| Crystal | Case | Theory | Remark | Result |
|---|---|---|---|---|
| single gas-phase pair of neutral K and Tl atoms | lowest potential curve found, separated-atom asymptote set to zero | scalar-relativistic ωB97M-V | not checked against measurements; lacks spin-orbit coupling, which matters here | interaction energy at a separation of 1.6 Å 19.81 eV; interaction energy at a separation of 1.8 Å 10.10 eV; interaction energy at a separation of 2 Å 5.150 eV; interaction energy at a separation of 2.2 Å 2.546 eV; interaction energy at a separation of 2.4 Å 1.177 eV; interaction energy at a separation of 2.6 Å 0.488 eV |
| single gas-phase pair of neutral Ca and Y atoms | lowest potential curve found, separated-atom asymptote set to zero | scalar-relativistic ωB97M-V | not checked against measurements | interaction energy at a separation of 2 Å 4.184 eV; interaction energy at a separation of 2.2 Å 2.508 eV; interaction energy at a separation of 2.4 Å 1.549 eV; interaction energy at a separation of 2.6 Å 0.904 eV; interaction energy at a separation of 2.8 Å 0.530 eV |
| single gas-phase pair of neutral Be and Ni atoms | lowest potential curve found, separated-atom asymptote set to zero | scalar-relativistic PBE0 | not checked against measurements | interaction energy at a separation of 0.35 Å 635.0 eV; interaction energy at a separation of 0.4 Å 450.7 eV; interaction energy at a separation of 0.45 Å 329.8 eV; interaction energy at a separation of 0.5 Å 245.1 eV; interaction energy at a separation of 0.6 Å 136.6 eV; interaction energy at a separation of 0.7 Å 76.43 eV |
| single gas-phase pair of neutral Ne and Cd atoms | lowest potential curve found, separated-atom asymptote set to zero | scalar-relativistic PBE0 | not checked against measurements | interaction energy at a separation of 3 Å 0.061 eV |
| single gas-phase pair of neutral Nb and Te atoms | lowest potential curve found, separated-atom asymptote set to zero | scalar-relativistic Hartree-Fock | not checked against measurements | interaction energy at a separation of 1.4 Å 57.15 eV; interaction energy at a separation of 1.5 Å 38.81 eV; interaction energy at a separation of 1.6 Å 26.42 eV; interaction energy at a separation of 1.8 Å 10.97 eV; interaction energy at a separation of 2 Å 3.494 eV; interaction energy at a separation of 2.2 Å 0.151 eV |
| single gas-phase pair of neutral Si and Xe atoms | lowest potential curve found, separated-atom asymptote set to zero | scalar-relativistic ωB97M-V | not checked against measurements | interaction energy at a separation of 0.6 Å 841.2 eV; interaction energy at a separation of 0.7 Å 514.8 eV; interaction energy at a separation of 0.8 Å 323.1 eV; interaction energy at a separation of 0.9 Å 212.6 eV; interaction energy at a separation of 1 Å 145.9 eV; interaction energy at a separation of 1.1 Å 102.8 eV |
| single gas-phase pair of neutral Mn and Ba atoms | lowest potential curve found, separated-atom asymptote set to zero | scalar-relativistic CCSD(T) | not checked against measurements | interaction energy at a separation of 1.6 Å 12.30 eV; interaction energy at a separation of 1.8 Å 5.730 eV; interaction energy at a separation of 2.4 Å 1.585 eV; interaction energy at a separation of 2.6 Å 1.331 eV |
| single gas-phase pair of neutral Cl and Rb atoms | lowest potential curve found, separated-atom asymptote set to zero | scalar-relativistic MP2 | not checked against measurements | interaction energy at a separation of 0.4 Å 2298.9 eV; interaction energy at a separation of 0.45 Å 1682.7 eV; interaction energy at a separation of 0.5 Å 1225.0 eV; interaction energy at a separation of 0.6 Å 696.3 eV; interaction energy at a separation of 0.7 Å 434.7 eV; interaction energy at a separation of 0.8 Å 286.7 eV |
| an isolated pair of neutral Cu and Ru atoms | lowest electronic state found, relative to the separate atoms | scalar-relativistic PBE0 | not checked against measurements | interaction energy at a separation of 0.3 Å 8112.1 eV; interaction energy at a separation of 0.35 Å 5452.1 eV; interaction energy at a separation of 0.4 Å 3772.4 eV; interaction energy at a separation of 0.45 Å 2696.7 eV; interaction energy at a separation of 0.5 Å 1982.3 eV; interaction energy at a separation of 0.6 Å 1042.3 eV |
| an isolated pair of neutral In and Os atoms | lowest electronic state found, relative to the separate atoms | scalar-relativistic PBE0 | not checked against measurements | interaction energy at a separation of 0.4 Å 8206.2 eV; interaction energy at a separation of 0.45 Å 5679.0 eV; interaction energy at a separation of 0.5 Å 4053.3 eV; interaction energy at a separation of 0.6 Å 2216.6 eV; interaction energy at a separation of 0.7 Å 1269.5 eV; interaction energy at a separation of 0.8 Å 743.7 eV |
| single gas-phase pair of neutral Co and Ag atoms | lowest potential curve found, separated-atom asymptote set to zero | scalar-relativistic Hartree-Fock | not checked against measurements | interaction energy at a separation of 1.3 Å 40.44 eV; interaction energy at a separation of 1.4 Å 26.94 eV; interaction energy at a separation of 1.5 Å 18.20 eV; interaction energy at a separation of 1.6 Å 12.07 eV; interaction energy at a separation of 1.8 Å 5.297 eV; interaction energy at a separation of 2 Å 2.220 eV |
| an isolated pair of neutral Ga and Y atoms | lowest electronic state found, relative to the separate atoms | scalar-relativistic ωB97M-V | not checked against measurements | interaction energy at a separation of 2.2 Å 0.623 eV; interaction energy at a separation of 2.4 Å -0.540 eV |
| single gas-phase pair of neutral N and V atoms | lowest potential curve found, separated-atom asymptote set to zero | scalar-relativistic MP2 | not checked against measurements | interaction energy at a separation of 0.1 Å 11618.8 eV; interaction energy at a separation of 0.125 Å 8128.1 eV; interaction energy at a separation of 0.15 Å 5957.1 eV; interaction energy at a separation of 0.2 Å 3453.4 eV; interaction energy at a separation of 0.25 Å 2143.9 eV; interaction energy at a separation of 0.3 Å 1412.0 eV |
| single gas-phase pair of neutral Be and Pb atoms | lowest potential curve found, separated-atom asymptote set to zero | scalar-relativistic MP2 | not checked against measurements; lacks spin-orbit coupling, which matters here | interaction energy at a separation of 0.8 Å 126.5 eV; interaction energy at a separation of 0.9 Å 80.45 eV; interaction energy at a separation of 1 Å 52.57 eV; interaction energy at a separation of 1.1 Å 35.04 eV; interaction energy at a separation of 1.2 Å 23.71 eV; interaction energy at a separation of 1.3 Å 16.17 eV |
| single gas-phase pair of neutral He and Ru atoms | lowest potential curve found, separated-atom asymptote set to zero | scalar-relativistic Hartree-Fock | not checked against measurements | interaction energy at a separation of 0.3 Å 792.3 eV; interaction energy at a separation of 0.35 Å 557.3 eV; interaction energy at a separation of 0.4 Å 396.7 eV; interaction energy at a separation of 0.45 Å 286.0 eV; interaction energy at a separation of 0.5 Å 209.3 eV; interaction energy at a separation of 0.6 Å 117.3 eV |
| single gas-phase pair of neutral He and O atoms | lowest potential curve found, separated-atom asymptote set to zero | scalar-relativistic CCSD(T) | not checked against measurements | interaction energy at a separation of 0.6 Å 17.56 eV; interaction energy at a separation of 0.7 Å 9.043 eV; interaction energy at a separation of 0.8 Å 5.287 eV; interaction energy at a separation of 0.9 Å 3.666 eV; interaction energy at a separation of 1 Å 2.975 eV; interaction energy at a separation of 1.1 Å 2.685 eV |